trigonal Ca3Se2Te (#164)
functional: LDA
mh* (harmonic average over directions): 0.368 m_e
Voigt–Reuss–Hill shear modulus: 33.77 GPa
E_VRH: 83.43 GPa
elastic stiffness c11: 94.69 GPa
elastic stiffness c12: 26.90 GPa

rhombohedral NaLaLi2Cl6 (#146)
functional: r2SCAN
remark: doubtful
mh* (harmonic average over directions): 1.962 m_e

rhombohedral ZrSi5N8 (#166)
functional: r2SCAN
mh* (harmonic average over directions): 0.654 m_e

orthorhombic TiV2O4 (#74)
functional: r2SCAN
remark: doubtful
mh* (harmonic average over directions): 2.242 m_e

tetragonal Cs4RbCuO2Te (#123)
functional: r²SCAN+D4
remark: doubtful
mh* (harmonic average over directions): 2.398 m_e

cubic Na3TeO4Cl (#215)
functional: r2SCAN
remark: doubtful
mh* (harmonic average over directions): 3.044 m_e

Li4TeS3 (P1)
functional: PBEsol
mh* (harmonic average over directions): 0.718 m_e
Voigt–Reuss–Hill shear modulus: 13.83 GPa
E_VRH: 36.10 GPa
ω_max(Γ) of the simulation cell: 457.9 cm^-1
formation energy referenced to the P-1 phases of LiS and LiTe: 26.73 meV atom⁻¹
polycrystalline Poisson's ratio ν (Hill average): 0.305

monoclinic Cu3InRh2O6 (#12)
functional: WC
remark: doubtful
mh* (harmonic average over directions): 2.144 m_e

rhombohedral Cs3SbF6 (#146)
functional: r2SCAN
remark: doubtful
mh* (harmonic average over directions): 4.641 m_e

trigonal CsGaAsH (#156)
functional: LDA
mh* (harmonic average over directions): 0.695 m_e

rhombohedral CsBiS2 (#166)
functional: TASK
mh* (harmonic average over directions): 1.018 m_e

HgMg3STe3 (P3m1)
functional: MS-B86bl
mh* (harmonic average over directions): 0.213 m_e

FrRbCuAgTe2 (C2/m)
functional: HSEsol
mh* (harmonic average over directions): 0.220 m_e
formation energy referenced to the P-3m1 phases of FrRbAg2Te2 and FrRbCu2Te2: 5.173 meV atom⁻¹

BeZnS2 (I-42d)
functional: mBEEF
mh* (harmonic average over directions): 0.644 m_e

trigonal NaLiMgTe2 (#156)
functional: r2SCAN
mh* (harmonic average over directions): 0.705 m_e

RbSr2O6At (R-3)
functional: EV93
remark: doubtful
mh* (harmonic average over directions): 3.144 m_e

Sr2AuO2Br (R-3m)
functional: r²SCAN+D3(BJ)-ATM
remark: doubtful
mh* (harmonic average over directions): 6.279 m_e

triclinic CsMgBeI5 (#1)
functional: r2SCAN
remark: doubtful
mh* (harmonic average over directions): 2.502 m_e

trigonal SnTaAsO6 (#149)
functional: PBEsol
mh* (harmonic average over directions): 1.381 m_e

monoclinic Mg2ZrTiO6 (#12)
functional: PBEsol
mh* (harmonic average over directions): 1.053 m_e
Voigt–Reuss–Hill shear modulus: 88.22 GPa
E_VRH: 229.3 GPa
polycrystalline Poisson's ratio ν (Hill average): 0.300
longitudinal acoustic velocity (polycrystalline average): 8.452 km/s

tetragonal Sr4PbS5 (#139)
functional: WC
mh* (harmonic average over directions): 0.227 m_e

tetragonal In2AlPSb2 (#119), at the lattice parameters of In2GaPSb2
functional: PBEsol
remark: doubtful: the gap is so narrow that the bands may be inverted
mh* (harmonic average over directions): 0.064 m_e

Li2LaAlO4 (I-42m)
functional: MN12-L
remark: doubtful
mh* (harmonic average over directions): 3.043 m_e

AuCuGa2Se4 (I-4)
functional: r²SCAN+D3(BJ)
remark: doubtful: the gap is so narrow that the bands may be inverted
mh* (harmonic average over directions): 0.110 m_e

tetragonal Ca2ScAgO4 (#123)
functional: TASK
remark: doubtful
mh* (harmonic average over directions): 1.073 m_e

TaBiV2O10 (Amm2)
functional: r2SCAN
remark: doubtful
mh* (harmonic average over directions): 1.836 m_e

In2CS (I-42d)
functional: LDA
mh* (harmonic average over directions): 0.203 m_e

orthorhombic CsAlS2 (#40)
functional: r2SCAN
remark: doubtful
mh* (harmonic average over directions): 3.342 m_e

Ge2Y2S5 (P-3m1)
functional: r²SCAN+rVV10
mh* (harmonic average over directions): 0.581 m_e

Sn3Ge3S2Te4 (Cm)
functional: AM05
remark: doubtful: the gap is so narrow that the bands may be inverted
mh* (harmonic average over directions): 0.141 m_e

monoclinic Cu2ScInW4O16 (#5)
functional: r2SCAN
mh* (harmonic average over directions): 2.563 m_e
ω_max(Γ) of the simulation cell: 870.2 cm^-1
formation energy referenced to the C2/c phases of CuInW2O8 and CuScW2O8: 0.364 meV atom⁻¹

monoclinic In2Al2P3Sb (#8)
functional: r2SCAN
mh* (harmonic average over directions): 0.229 m_e